First-principles data

crystal & symmetry & case & functional & computed band gap [eV] \\
\hline
SrMg2N2 & P-3m1 & -3.6% biaxial strain in the (0001) plane, other dimensions held & PBE0 & 3.8 \\